First-principles data

HSE06 with spin–orbit coupling predicts that CB electrons in Ag₃As₂O₈Sc [C2/m] has a maximum PF/τ at 300 K of 2.6 ×10¹⁰ W/(m K² s), a maximum PF/τ at 600 K of 7.2 ×10¹⁰ W/(m K² s) and a maximum PF/τ at 900 K of 13 ×10¹⁰ W/(m K² s). HSE06 with spin–orbit coupling gives hole-type charge carriers in LaMoN₃ [C2/c] a maximum PF/τ at 300 K of 17 ×10¹⁰ W/(m K² s), a maximum PF/τ at 600 K of 29 ×10¹⁰ W/(m K² s) and a maximum PF/τ at 900 K of 32 ×10¹⁰ W/(m K² s). HSE06 with spin–orbit coupling gives CB electrons in BRbS₂ [R3̄c] a maximum PF/τ at 300 K of 13 ×10¹⁰ W/(m K² s), a maximum PF/τ at 600 K of 15 ×10¹⁰ W/(m K² s) and a maximum PF/τ at 900 K of 16 ×10¹⁰ W/(m K² s). HSE06 with spin–orbit coupling predicts that CB electrons in C₆H₆BrCdNO₃ [P1̄] has a maximum PF/τ at 300 K of 5.5 ×10¹⁰ W/(m K² s), a maximum PF/τ at 600 K of 6.4 ×10¹⁰ W/(m K² s) and a maximum PF/τ at 900 K of 6.0 ×10¹⁰ W/(m K² s). r²SCAN with spin–orbit coupling gives hole-type charge carriers in AgInSTe [Cc] (remark: The undoped crystal's own electrons and holes change the coefficient by 10 μV/K or more up to 10¹⁹ per cm³ at 900 K, and the second set's often at heavier doping and lower temperature too. Those values, of which some even have their sign reversed, hang on the gap, and on giving electrons and holes the same relaxation time. r2SCAN usually makes a gap too narrow. HSE06 gives these bands a gap of 1.09 eV) a maximum S²σ/τ at 300 K for abs(S) ≥ 100 μV/K of 6.3 ×10¹⁰ W/(m K² s). HSE06 with spin–orbit coupling gives CB electrons in BiLuO₄ [P2/c] a maximum PF/τ at 300 K of 2.5 ×10¹⁰ W/(m K² s), a maximum PF/τ at 600 K of 6.8 ×10¹⁰ W/(m K² s) and a maximum PF/τ at 900 K of 12 ×10¹⁰ W/(m K² s). HSE06 with spin–orbit coupling predicts that electrons in half-Heusler MgCuBi [F-43m] has a maximum PF/τ at 300 K of 0.47 ×10¹⁰ W/(m K² s), a maximum PF/τ at 600 K of 1.9 ×10¹⁰ W/(m K² s) and a maximum PF/τ at 900 K of 4.4 ×10¹⁰ W/(m K² s). HSE06 with spin–orbit coupling predicts that CB electrons in BaO₃Sr₂ [P3̄m1] has a maximum PF/τ at 300 K of 11 ×10¹⁰ W/(m K² s), a maximum PF/τ at 600 K of 30 ×10¹⁰ W/(m K² s) and a maximum PF/τ at 900 K of 51 ×10¹⁰ W/(m K² s).